DFT results

BiSbTe₃ [Immm] by r2SCAN meta-GGA → ΔHf 0.0 eV/atom
Ge₇C [P3m1] by DFT (PBE) → mean atomic volume 21 Å³/atom
TaRuRhCo [Pmmm] by DFT (PBEsol) → electronic density of states near the Fermi level (within about 0.2 eV) 0.908 states/eV per atom, average Fermi velocity 3.834 10⁵ m/s
Al₂SbBr [Cm] by r2SCAN+D3(BJ)-ATM (remark: doubtful: it includes the strain energy of another functional's geometry) → ΔHf -0.2 eV/atom
CuInAsCl [I2₁2₁2₁] by PET-OMat-S (machine-learned potential) → shear modulus (VRH average) 13.09 GPa, polycrystalline Young's modulus (Hill) 34.88 GPa
YSn₃ [Fm3̄m], pressurized to 2 GPa by DFT (PBEsol) (remark: without LO-TO splitting) → maximum zone-center phonon frequency (no LO-TO splitting) 116 cm-1
CdZn7Te8 [R3m] by bond-order (force field) → bulk modulus 53 GPa
La₃YO₆ [Pm], biaxially strained by -1% in the (001) plane by DFT (PBEsol) → calculated smallest valence-to-conduction band gap at the same k-point 3.877 eV